DFT results

(11-20) ilmenite-type ZnSnO3 surface [R-3], 10.6 Å thick film by BEEF-vdW (remark: doubtful: it includes the strain energy of another functional's geometry) => surface formation energy 1.13 J m-2